Compound & Symmetry & Case & Functional & Remark & Result & lab value \\
\hline
LuYO4 & Cm & - & HSE06+BSE & doubtful & binding energy of the first direct exciton 1.730 eV; lowest dipole-allowed exciton energy 4.119 eV; refractive index at λ = 589 nm from the Bethe–Salpeter equation 2.046 & - \\
VNi$_{2}$Ga & #225 & - & DFT (PBEsol) & - & enthalpy of formation -0.32 eV per atom & - \\
bcc V & - & - & DFT (PBEsol) & - & electron-phonon mass enhancement parameter λ 1.577; electron MFP at room temperature 1.597 nm & electron–phonon coupling constant = 0.6 (empirical, from tunnelling or Tc measurements) \\
PbB$_{2}$O$_{3}$F$_{2}$ & #157 & - & DD-PBE0+SOC & - & calculated band gap 7.36 eV & - \\
MgAs$_{2}$ & #98 & - & DFT (PBEsol) & - & enthalpy of formation -0.30 eV per atom & - \\
ordered In$_{0.75}$Al$_{0.25}$As & #25 & - & DFT (r2SCAN) & - & volume per atom 26.9 Å³/atom & - \\
La$_{3}$YSc$_{4}$Sb$_{4}$ & #107 & - & hybrid DFT (HSE06) & - & D(E) averaged from about 0.4 eV below to about 0.4 eV above E$_{F}$ 0.681 states/eV per atom & - \\
SrAgSCl & #129 & +1.2% strain applied along the [001] axis & DFT (PBEsol) & - & volume per atom 22.1 Å³/atom & - \\
Ba$_{2}$Au$_{3}$Pb & #25 & - & DFT (r2SCAN) & - & B$_{0}$ 43 GPa & - \\
MgBeHg$_{2}$S$_{4}$ & #121 & - & r²SCANh & - & volume per atom 21.6 Å³/atom & - \\
Ti$_{3}$C$_{2}$ & #167 & - & hybrid DFT (HSE06) & - & volume per atom 11.7 Å³/atom & - \\
MnAlSi & #107 & - & DFT (PBEsol) & - & lowest optical phonon frequency at Γ (imaginary shown as negative) 304.4 cm⁻¹ & - \\